First-principles data

[r2SCAN] Zr₆FeSe₂ in P-62m, no. 189: Zr–Fe nearest-neighbor distance = 2.58 angstrom, Zr–Se nearest-neighbor distance = 2.88 angstrom
[r2SCAN] Na₂Sc₂ZrS₆ in C2/m, no. 12: Zr–S nearest-neighbor distance = 2.57 angstrom, Sc–S nearest-neighbor distance = 2.58 angstrom, Na–S nearest-neighbor distance = 2.87 angstrom